[SevenNet-0 (machine-learned potential)] CsRbV2N4 [F-43m]: elastic Debye temperature θ_D = 337.9 K
[PET-OMat-S (machine-learned potential)] ordered AlSb0.5As0.5 [P-4m2], m/n superlattice, m = 1, n = 1: elastic Debye temperature θ_D = 320.9 K